Computed values

HSE06 hybrid DFT predicts that a vacant oxygen site near the boundary between amorphous SiO2 and the (010) face of β-phase Ga2O3 (0.8 Å into the β-Ga2O3 from interface 1, at a site bonded to 2 Ga + 1 Si, Fermi level at the VBM of β-Ga2O3, against O2 molecules) (remark: one site in one model; includes a wider rearrangement of the stack; not checked against measurements) has a formation energy (charge +2) of -0.85 eV.
HISS predicts that a Ge vacancy near the interface of pseudomorphic Si on Si0.75Ge0.25(001) (2.1 Å into the Si0.75Ge0.25 from interface 1, at a site bonded to 4 Si, Fermi level at the VBM of Si0.75Ge0.25, against Ge) (remark: one site in one model; a nearby site is lower; a lower state of another sort isn't counted; not checked against measurements) has a formation energy (charge 0) of 4.91 eV and a formation energy (charge -1) of 5.52 eV.